crystal & system & theory & remark & result \\
\hline
single I atom adsorbed on a suspended h-BN monolayer & - & DFT-HSE06 & the conduction band edge is a weakly bound state; such values missed their lab check & (0/+) level's depth below the conduction band minimum 6.02 eV; (−/0) level's depth below the conduction band minimum 2.89 eV \\
the aqueous oxidation of the Ge-H bond of Ge(SiH3)2F-H (a cluster model of SiGe) by H2O2 & 3 further explicit waters, etchant at 1 mol/L, multistep oxidation & ωB97M-V/SMD//B3LYP-D4 & this method missed its lab check; probably too high, as this functional overestimates saddles with a long O-O bond & Gibbs energy of the second transition state relative to the separated reactants (Ge-O forms, H-O forms, Ge-H breaks and O-O breaks, 25 °C) 141.3 kJ/mol \\
a-Zr$_2$Si & quenched from the melt & r2SCAN on PBEsol geometries & a learned potential made the glass & DOS at E$_F$ 0.72 states/(eV atom); energy above the I4/mcm crystal 0.297 eV/atom \\
ionizing electron–IrF(NH$_2$) collision producing IrF + NH$_2$⁺ + 2e in the gas phase & - & B2GP-PLYP-D3(BJ)//ωB97X-D3(BJ) & not checked against measurements; includes a large, rough spin-orbit shift; a ground state's spin is unsure; spin-contaminated & 0 K thermochemical threshold energy 14.81 eV \\
gaseous HfCl3(NHEt) & - & PBE0-D3(BJ) & - & dipole moment μ 3.13 D; highest occupied molecular orbital (HOMO) energy -7.69 eV; calculated HOMO–LUMO gap 6.18 eV; ZPE 224.5 kJ/mol; absolute entropy at 298 K (standard state) 456 J/(mol K); ω of the strongest IR band (harmonic) 387 1/cm \\
diffusion of the interstitial C in bulk L12 Al3Sc & - & DFT-r2SCAN & not checked against measurements & migration energy barrier 1.98 eV \\
Ti_S (inner site) in free-standing monolayer TiS$_3$ & - & rev-vdW-DF2 & depends on the cell's size; the same atoms are lower as another defect; not checked against measurements & formation energy when neutral (from hcp Ti and α-S) 1.47 eV; formation energy of the neutral defect under Ti-rich conditions 0.08 eV; formation energy of the neutral defect under S-rich conditions 5.63 eV \\
silicon & complex formed by the H interstitial and Pd at a substitutional site, charge 0, spin 1/2, about C1 symmetry, nucleus: Pd with 1 H at 1.66 Å and 4 Si at 2.33 to 2.44 Å, part of the defect, 2.41 Å from the atom with the most spin & r2SCAN on HSE06 geometries & - & net unpaired spin inside the atomic Voronoi polyhedron 0.174 electrons \\
amorphous InGaZnO4 of low density (4.75 g/cm³) & O atom (bonded to 1 In, 1 Ga and 1 Zn; 2.19 Å from the defect) at an O vacancy holding one H (charge -1; as H on metal; the missing O was bonded to 1 Ga and 3 Zn; nearest metals Ga at 1.7 Å, Zn at 1.8 Å, Zn at 2.1 Å, Ga at 3.7 Å and In at 3.7 Å) & LAK on r2SCAN geometries & such values missed their lab check; a learned potential made the glass; it may ionize in a larger cell; metals trap two of the electrons, and in HSE06 such forms are almost never as stable as charge +1 & electric quadrupole coupling constant C_Q of the O-17 nucleus 4.43 MHz \\
β-Si$_3$N$_4$(0001) slab terminated by 6.0 NH$_2$ and 6.0 NH per square nanometer of surface & Al atom (in C4H10Al; bonded to 2 C, and to 3 N of the surface) of the adsorbed product of the step N-H* + AlEt3 → N-AlEt2* + C2H6, at a coverage of 0.67/nm² & PBEsol ΔSCF on r2SCAN+rVV10 geometries & its lab check passed, but had no case like this; its calibration, in a metal, may not carry over; the product may have lower forms & aluminum 2p3/2 ionisation energy referred to the adsorbate-free surface's vacuum level after calibration against a single measured line 76.38 eV \\
P solute at the Σ9 (114)[1$\bar{1}$0] STGB in bcc Mo & number of solute atoms per unit GB area = 1.19 nm⁻² & DFT-PBEsol & the same calculation in r2SCAN missed its lab check & minimum segregation energy over all sites, relative to the most stable bulk Mo site (negative if bound) -1.97 eV \\
gas-phase dissociation CuCp(CNMe)⁻ → Cu(CNMe)⁻ (as loosely held pieces) + Cp & CNMe: methyl isocyanide & ωB97M-V//ωB97X-D3(BJ) & not checked against measurements; the ion is at best metastable; a dipole-bound anion wouldn't show in this basis & D(0 K) 2.78 eV \\
a-In–Ga–Zn–O with cation ratio In:Ga:Zn = 5:1:3 & O vacancy (charge +1; the missing O was bonded to 3 In and 1 Zn; nearest metals Zn at 1.8 Å, In at 2.2 Å, In at 2.3 Å, In at 2.5 Å and In at 3.6 Å) & LAK on r2SCAN geometries & not checked against measurements; a learned potential made the glass; it may ionize in a larger cell; this form is never the stable one in HSE06 & square root of the second central moment of the full EPR spectrum due to In, Ga and H hyperfine interactions 54.4 mT; standard deviation σ of the entire In, Ga and H hyperfine pattern in ESR after removing the nucleus with the largest contribution 16.6 mT; effective fraction of the ~170-atom cell over which the spin is delocalised (participation ratio) 0.070 \\
amorphous In-Ga-Zn oxide (In:Ga:Zn = 3:1:2) & In atom (bonded to 5 O at 2.04 to 2.21 Å), defect-free, quenched sample 4 & DFT-r2SCAN & such values missed their lab check, which had only other elements; a learned potential made the glass & ¹¹⁵In C_Q -192 MHz; EFG asymmetry parameter η 0.28 \\
a-SiO$_2$ surface, OH coverage 4.1 nm⁻² & etch step (*O)2SiF(OH) + HF(g) → (*O)SiF2(OH) + *OH (HF breaking the Si-O back bond), one Si at the site coordinated before the step to F at 1.59 Å and O at 1.59, 1.61 and 1.63 Å, 1.45 nm² simulation cell & rev-vdW-DF2//r2SCAN+rVV10 & not checked against measurements; one patch of a glass that a learned potential made; one site of one small amorphous model; the reference surface relaxed to a lower form; the surface is metastable, as it has a lower form & adsorption energy before reaction (negative if bound) -0.68 eV; reaction energy with the separated reactants as the zero of energy -0.28 eV; reaction energy ΔE = E(product) − E(separated reactants), most favorable site found -0.68 eV \\
amorphous Al$_3$O$_3$N with one added In atom & cell average, taking the minimum-energy configuration from each cell & r2SCAN+rVV10 on r2SCAN geometries & not checked against measurements; a learned potential made the glass & (+/3+) level relative to the valence band maximum 1.64 eV \\